Calculated properties

At the WC level, sodium tetrahydrogallate in F-43m shows a directional harmonic mean hole mass ⟨1/m_h*⟩⁻¹ of 0.751 m_e.

According to PBEsol+SOC, KAlS2 in C2/c (remark: doubtful) has a directional harmonic mean hole mass ⟨1/m_h*⟩⁻¹ of 2.367 m_e.

At the DFT-r2SCAN level, Mg2CdZnSe2S2 in Amm2 shows a directional harmonic mean hole mass ⟨1/m_h*⟩⁻¹ of 0.491 m_e, an ω_max(Γ) of the simulation cell of 349.7 cm-1 and an excess enthalpy over a mechanical mixture of Amm2 Mg2CdZnSe4 and Amm2 Mg2CdZnS4 of 8.010 meV per atom.

At the DFT-PBEsol level, In3GaAlP5 in Cm shows a directional harmonic mean hole mass ⟨1/m_h*⟩⁻¹ of 0.198 m_e, a Voigt–Reuss–Hill shear modulus of 37.89 GPa, an isotropic Young's modulus in the Voigt–Reuss–Hill (VRH) scheme of 97.04 GPa, an ω_max(Γ) of the simulation cell of 419.2 cm-1, an excess enthalpy over a mechanical mixture of Imm2 Ga4AlP5 and Imm2 In4AlP5 of 6.626 meV per atom and a ν (Hill average) of 0.281.

At the DFT-r2SCAN level, Mg2ScTaO6 in R3 shows a directional harmonic mean hole mass ⟨1/m_h*⟩⁻¹ of 2.138 m_e.

According to DFT-r2SCAN, Mg2PbGeP2As2 in C2 has a directional harmonic mean hole mass ⟨1/m_h*⟩⁻¹ of 0.230 m_e, an ω_max(Γ) of the simulation cell of 357.4 cm-1 and an excess enthalpy over a mechanical mixture of I212121 MgGePAs and I212121 MgPbPAs of 3.920 meV per atom.

According to vdW-DF-cx, Na2Li2CaP2 in R-3m has a directional harmonic mean hole mass ⟨1/m_h*⟩⁻¹ of 0.406 m_e.

At the DFT-r2SCAN level, MgCdAs4 in P222_1 ((2+2) SL) shows a directional harmonic mean hole mass ⟨1/m_h*⟩⁻¹ of 0.263 m_e.

According to DFT-r2SCAN, PdGeS4 in P2/m (remark: doubtful) has a directional harmonic mean hole mass ⟨1/m_h*⟩⁻¹ of 0.730 m_e.

According to DFT-r2SCAN, SrCa3S4 in R-3m has a directional harmonic mean hole mass ⟨1/m_h*⟩⁻¹ of 0.536 m_e.

According to DFT (LDA), NaLiSn2Cl6 in R3 has a directional harmonic mean hole mass ⟨1/m_h*⟩⁻¹ of 1.670 m_e.

According to DFT-PBEsol, AgSb3O6 in P2/m (remark: doubtful) has a directional harmonic mean hole mass ⟨1/m_h*⟩⁻¹ of 1.212 m_e.

According to MS1, SbPSSe2 in Cm (remark: doubtful) has a directional harmonic mean hole mass ⟨1/m_h*⟩⁻¹ of 0.437 m_e.

According to DFT-PBEsol, Sr2ZrSnO6 in Pm (remark: doubtful) has a directional harmonic mean hole mass ⟨1/m_h*⟩⁻¹ of 3.833 m_e.

According to r²SCAN+D3(BJ), In2Al2GaP4As in Imm2 has a directional harmonic mean hole mass ⟨1/m_h*⟩⁻¹ of 0.342 m_e and an ω_max(Γ) of the simulation cell of 444.0 cm-1.

According to DFT-PBEsol, Cd4Zn2Se2Te3S in P1 has a directional harmonic mean hole mass ⟨1/m_h*⟩⁻¹ of 0.204 m_e, a Voigt–Reuss–Hill shear modulus of 17.68 GPa, an isotropic Young's modulus in the Voigt–Reuss–Hill (VRH) scheme of 47.50 GPa, an ω_max(Γ) of the simulation cell of 282.6 cm-1, an excess enthalpy over a mechanical mixture of Cmc21 Cd2ZnSeTe2 and Cmc21 Cd2ZnSeS2 of 9.522 meV per atom and a ν (Hill average) of 0.344.

According to DFT (LDA), PbCdSTe in R3m has a directional harmonic mean hole mass ⟨1/m_h*⟩⁻¹ of 0.434 m_e, a Voigt–Reuss–Hill shear modulus of 10.54 GPa, an isotropic Young's modulus in the Voigt–Reuss–Hill (VRH) scheme of 28.40 GPa, a second-order elastic constant C11 of 68.92 GPa and a second-order elastic constant C12 of 51.71 GPa.

According to mBEEF, RbScC2O6 in R-3 (remark: doubtful) has a directional harmonic mean hole mass ⟨1/m_h*⟩⁻¹ of 3.606 m_e.

At the SCAN+rVV10 level, LuZnPO in R-3m shows a directional harmonic mean hole mass ⟨1/m_h*⟩⁻¹ of 0.355 m_e.

At the mBJ level, NaAg3HfS4 in P-43m shows a directional harmonic mean hole mass ⟨1/m_h*⟩⁻¹ of 0.989 m_e.

According to DFT-PBEsol, Ag2GaBTe2Se2 in C2 (remark: doubtful) has a directional harmonic mean hole mass ⟨1/m_h*⟩⁻¹ of 0.189 m_e.

According to DFT (LDA), In2Al5P3As4 in R3m has a directional harmonic mean hole mass ⟨1/m_h*⟩⁻¹ of 0.287 m_e.

According to r²SCAN+rVV10, Ge2P2Te5 in P-3m1 (remark: doubtful: the gap is so narrow that the bands may be inverted) has a directional harmonic mean hole mass ⟨1/m_h*⟩⁻¹ of 0.175 m_e.

At the DFT-r2SCAN level, Rb2CaI3Cl in Immm (remark: doubtful) shows a directional harmonic mean hole mass ⟨1/m_h*⟩⁻¹ of 1.565 m_e.